{"formula": "gas-phase dissociation Zn(SiMe3)2 → Zn(SiMe3) + SiMe3", "xc": "r²SCAN-D4//ωB97X-D3(BJ)", "remark": "not checked against measurements", "bond dissociation energy at 0 K [eV]": 2.52}
{"formula": "copper(I) oxide (Cu2O)", "sg": "Pn-3m", "case": "Li interstitial (Li_i), in the growth that favours it most, with chemical potentials relative to the elements of -2.42 eV for Li", "xc": "r²SCAN with HSE06 band edges", "remark": "a lower state may be missing; not checked against measurements", "formation energy with Fermi level at valence band top (charge +1) [eV]": 0.94, "formation energy with Fermi level at valence band top (charge 0) [eV]": 2.81, "formation energy with Fermi level in mid gap [eV]": 1.96}